amorphous ternary oxide containing indium and zinc in a mole ratio of 5 to 1, mean spectrum of 8 random O atoms, quenched sample no. 7, free of defects, convolved with a 1 eV broadening function, energies calibrated on the observed peak of ZnO
functional: LAK with a full core hole on r2SCAN geometries
remark: such values missed their lab check; a learned potential made the glass
O K-edge absorption onset at a cross section of 0.25 Mb: 531.50 eV
center of gravity of the O K-edge absorption from 528 to 548 eV: 538.37 eV
energy of the 1st of 2 peaks in the oxygen K-edge X-ray absorption spectrum: 533.3 eV
energy position of oxygen K-edge XANES peak 2 of 2: 537.1 eV

alpha-aluminium oxide, Cu_i-La_Al pair, charge +3, spin 1, about C1 symmetry, nucleus: O with 4 Al at 1.90 to 2.13 Å and 1 Cu at 1.92 Å, 1.92 Å from the atom with the most spin
functional: PBEsol on HSE06 geometries
isotropic ¹⁷O HFCC: -16.0 MHz
anisotropic ¹⁷O hyperfine coupling constant b (A∥ = a + 2b): -14.8 MHz
net unpaired spin inside the atomic Voronoi polyhedron: 0.167 electrons

the first intermediate in the aqueous cleavage of the Si-Si bond of SiH(SiH3)2-SiH3 (a cluster model of silicon) by OH⁻, no further explicit waters, etchant at 1 mol/L, associative path; at this point: adduct
functional: ωB97M-V/SMD//B3LYP-D4
Wiberg bond index of the Si–Si bond to the leaving group: 0.44
q_IAO(central Si): 0.55 e
partial charge on the leaving silicon from intrinsic atomic orbital analysis: -0.05 e
Wiberg bond index (WBI) for the new Si-O bond: 0.54

1 ML H(fcc)/Ru(0001), Si atom (in a molecule with no bond to the surface; bonded to N and 3 C) of intact adsorbed SiMe3(NMe2), θ = 0.99 nm⁻²
functional: r2SCAN on r2SCAN+rVV10 geometries
ground-state partial charge on Si from Bader analysis: 2.86 e

amorphous Ga-Zn oxide (Ga:Zn = 2:1), O atom (neighbours Ga at 1.80 Å (which has 4 O), Ga at 1.81 Å (4 O), Zn at 2.01 Å (4 O)), defect-free, quenched sample 3, 1 eV broadening, energy scale calibrated to ZnO's measured peak
functional: LAK with a full core hole on r2SCAN geometries
remark: not checked against measurements; a learned potential made the glass
peak absorption cross section at the oxygen K edge (1st peak out of 3): 1.06 Mb
absolute height of the 2nd of 3 peaks in the oxygen K-edge absorption spectrum: 1.05 Mb
O K-edge XANES peak cross-section (peak 3 of 3): 0.42 Mb

I-adsorbed Ir(100) (θ = 6.8 I/nm², initially adsorbate-free surface), reaction I(g) → I(surface), 1.18 nm² supercell
functional: r2SCAN+rVV10
remark: this method missed its lab check
ΔEr averaged over coverage from 0 to this value: -3.18 eV

the sublimation Ag3(C5HF6N2)3(s) → Ag3(C5HF6N2)3(g) (C5HF6N2 has SMILES FC(F)(F)c1cc(C(F)(F)F)[n-]n1), molecular crystal, space group P-1, 2 formula units per primitive cell, an ordered model of a disordered crystal
functional: rev-vdW-DF2
remark: this method missed its lab check on differences between like compounds
ZPE correction to the sublimation energy: -3.2 kJ mol⁻¹

gallium monoarsenide, Ga_As-B_Ga pair, charge -1, spin 1/2, about Cs symmetry, nucleus: As with 4 Ga at 2.45 to 2.46 Å, 4.1 Å from the atom with the most spin, mean of 2 alike
functional: DD-PBE0 on HSE06 geometries
remark: the isotropic part lacks core polarization
isotropic hyperfine coupling to arsenic-75: 12.9 MHz
axial hyperfine interaction parameter b for ⁷⁵As (where A∥ = a + 2b): 6.95 MHz

aluminium nitride, Ag_Al, charge 0, spin 1, about C1 symmetry, nucleus: Al with 4 N at 1.88 to 1.90 Å, 4.6 Å from the atom with the most spin
functional: r2SCAN on HSE06 geometries
²⁷Al quadrupolar coupling constant: 3.30 MHz
net unpaired spin inside the atomic Voronoi polyhedron: -0.001 electrons

Si52N56H16 supercell representing Si-rich amorphous SiN:H with 13 at% H, one H2 molecule, at one cell's bottleneck, in a ring of 6 Si and 4 N atoms, centred 1.81 Å from the nearest atom of the undisturbed glass, closest contact H to N 1.81 Å
functional: r2SCAN on r2SCAN+rVV10 geometries
remark: not checked against measurements; the glass is a bond-switching model
permeation energy barrier ΔE_perm (top of the easiest pathway through the glass, with the free gas as zero): 1.52 eV
overall diffusion barrier along the optimal minimum-energy path (MEP) through the glass, referenced to the lowest-energy site: 1.53 eV

nickel (space group Fm-3m), free-standing (111) nanofilm (thickness 0.4 nm), 2-atomic-layer-thick film
functional: DFT (PBEsol)
remark: this method missed its lab check on elements' work functions
work function Φ: 5.19 eV

encounter complex for gas-phase conversion of HfH2F2 and BH3 into HfH3F and BH2F by ligand exchange, calculated as a singlet
functional: ωB97X-D3(BJ)
Mayer bond order for the additional inter-reactant H-B bond: 0.69
Hirshfeld partial charge summed over the first reactant's atoms: 0.14 e

transition state for the gas-phase ligand-exchange reaction RhCl(PF3)2 + SiH2I2 → RhI(PF3)2 + SiH2ClI, along the singlet reaction coordinate
functional: ωB97X-D3(BJ)
breaking Rh–Cl bond length: 2.37 Å
Mayer bond order of the breaking Rh–Cl bond: 0.52
breaking Si–I bond length: 2.72 Å
Mayer bond order of the breaking Si–I bond: 0.65
r_Rh–I (forming bond): 2.59 Å
forming-bond Rh-I Mayer BO: 0.67

reaction Rh(MeCp)(chd)(g) + 33/4 O2(g) → Rh(s) + C6H6(g) + 6 CO2(g) + 9/2 H2O(g), chd: 1,3-cyclohexadiene
functional: rev-vdW-DF2
remark: this method missed its lab check, putting depositions too far uphill
ZPE-uncorrected reaction energy (electronic energies only): -34.84 eV
ΔG at 200 °C with each gas at 1 bar: -36.05 eV
ΔG at 300 °C with each gas at 1 bar: -36.34 eV
ΔG at 400 °C with each gas at 1 bar: -36.63 eV

OH-terminated m-HfO2(-111) (terminal OH: 2.3 nm⁻², bridging OH: 2.3 nm⁻²), C atom (bonded to O and 2 C; one of 2 alike) of intact adsorbed 2,2,6,6-tetramethyl-3,5-heptanedione (enol), θ = 0.57 nm⁻²
functional: HSE06 ΔSCF on r2SCAN+rVV10 geometries
remark: not checked against measurements; at best metastable, as a reacted form is lower; less sure, as electrons probably drifted into a level that the hole pulls down
core-level C 1s binding-energy shift (relative to C bonded to O and 2 C in gaseous Hthd, a mean over 2 such atoms): 0.21 eV

α-Ga2O3 (space group R-3c), B on Ga's site, charge +4, B relaxed off the site, no free-carrier scattering, 1e20 defects/cm³
functional: r2SCAN + T-matrix and Boltzmann transport
remark: this method missed its lab check on dopants that give free carriers; the defect's scattering is probably a little low; rough, as an atom is too loosely held to be harmonic
mode-averaged phonon-defect scattering rate at ν = 1.5 THz: 300 ns⁻¹
mode-averaged phonon-defect scattering rate at ν = 2 THz: 230 ns⁻¹
mode-averaged phonon-defect scattering rate at ν = 3 THz: 200 ns⁻¹
mode-averaged phonon-defect scattering rate at ν = 4 THz: 170 ns⁻¹
mode-averaged phonon-defect scattering rate at ν = 6 THz: 190 ns⁻¹
mode-averaged phonon-defect scattering rate at ν = 8 THz: 200 ns⁻¹

transition state for the gas-phase protolysis reaction Ti(NH2)2I2 + NH3 → Ti(NH2)3I + HI, along the singlet reaction coordinate
functional: ωB97X-D3(BJ)
r_H–I (forming bond): 1.72 Å
forming-bond H-I Mayer BO: 0.79

α-cristobalite SiO2(101) slab bearing 4.9 single silanols (≡Si-OH) per square nanometer of surface, band of the Si-O stretch of O bonded to Ga and Si (mixed with the Ga-O stretch of O bonded to Ga and Si; one mode per cell) at the reacting site before the step Ga-O-H* + HfCl4 → Ga-O-HfCl3* + HCl (earlier: GaMe3 binds at O-H and loses Me as CH4, then H2O replaces the grafted group's Me with OH, releasing CH4 (twice)), 1.6 nm² surface cell
functional: DFT (PBEsol)
remark: not checked against measurements; another conformer than in r2SCAN+rVV10
out-of-plane IR intensity per cell: 160 km/mol

amorphous Ga-Zn oxide (Ga:Zn = 1:2), O atom (bonded to 4 Zn at 1.93 to 2.07 Å), defect-free, quenched sample 4
functional: r2SCAN with semicore states
remark: such values missed their lab check; a learned potential made the glass
¹⁷O quadrupole coupling constant (C_Q): -1.62 MHz

the aqueous conversion of [HfF4(H2O)4] (dodecahedral, singlet) to [HfF4(H2O)3] (capped trigonal prismatic, singlet), balanced by liquid water
functional: LC-ωPBE-D3(BJ)/SMD//B3LYP-D4 with no outer waters
remark: not checked against measurements
ΔG⦵ at 25 °C: -18.8 kJ mol⁻¹

a-In–Ga–Zn–O with cation ratio In:Ga:Zn = 5:1:6, O atom (bonded to 1 In, 1 Ga and 2 Zn; 3.03 Å from the defect) at an O vacancy holding two H (charge 0; as two H on metals; the missing O was bonded to 4 Zn; nearest metals Zn at 1.9 Å, Zn at 1.9 Å, Zn at 1.9 Å, Zn at 2.2 Å and Ga at 3.5 Å)
functional: LAK on r2SCAN geometries
remark: such values missed their lab check; a learned potential made the glass
¹⁷O quadrupole coupling constant (C_Q): 1.98 MHz

gas-phase oxidative addition NbCp(CO)3 + H2O → NbHCp(OH)(CO)3
functional: r2SCAN-D4//ωB97X-D3(BJ)
remark: the same calculation in ωB97M-V missed its lab check on transition metals' reaction enthalpies
H(products) − H(reactants) at 298 K: -61.1 kJ mol⁻¹

α-molybdic oxide (space group Pnma), Se_O, 4c Wyckoff site, 1 Mo neighbors at an average of 1.67 Å, chemical potentials referenced to the elemental phases (Δμi = 0)
functional: HSE06 hybrid DFT
remark: a lower state may be missing; not checked against measurements
formation energy E_f of the defect with charge 0 for a Fermi level at the top of the valence band: 3.53 eV

amorphous HfO2 on an amorphous SiO2 substrate, Si atom (bonded to 3 O at 1.67 to 1.70 Å and 1 Hf at 2.79 Å; 2.8 Å from the defect's centre; 0.9 Å into the amorphous SiO2 from the interface) at an O vacancy with added H (charge -1; 1.6 Å into the amorphous HfO2 from the interface) in a stack
functional: PBEsol ΔSCF on HSE06 geometries
remark: atoms' shifts narrowly missed their lab check; one small model of the interface; includes a wider rearrangement of the stack; atoms move off their sites; the frozen core made Si's shifts 12% too large in test molecules
Si 2p core-level shift relative to the same atom in the defect-free structure: -1.57 eV
contribution of initial-state effects to the silicon 2p XPS shift compared with the same atom without the defect: -1.07 eV
final-state relaxation contribution to the Si 2p BE shift vs. the same atom with no defect: -0.50 eV